Computed values

r2SCAN with HSE06 band edges + a polaron self-interaction correction gives a Be-for-Y substitution in cubic yttria (Ia-3) (8a site, CN = 6 (O), d_avg = 2.28 Å) (remark: this method missed its lab check on levels) a zero-phonon line for electron capture in charge state 0 of 4.12 eV, a Franck–Condon relaxation energy on electron trapping by the 0 charge state of 1.09 eV, an average vibrational quantum for electron capture by a centre of charge 0 of 50 meV, a Huang–Rhys factor (lower bound) for electron capture in the 0 charge state of 21.9, a classical CC-diagram barrier to nonradiative electron trapping by a defect of charge 0 of 2.11 eV and a free-to-bound emission linewidth at 300 K (electron capture in charge state 0) of 0.63 eV. DD-RSH-CAM predicts that a Mo-for-Al substitution in cubic aluminium phosphide has a zero-phonon line (ZPL) for hole capture at q = 0 of 1.53 eV, a Franck-Condon shift d_FC for capture of a hole by a center of charge 0 of 0.30 eV, an average phonon energy ⟨ħω⟩ for hole trapping at a defect of charge 0 of 41 meV, a lower limit on the Huang–Rhys factor for hole capture by a center of charge 0 of 7.2, a classical barrier height E_b for nonradiative h⁺ capture at q = 0 of 1.28 eV and a PL band maximum ħω_max for radiative capture of a VBM hole in charge state 0 of 1.23 eV.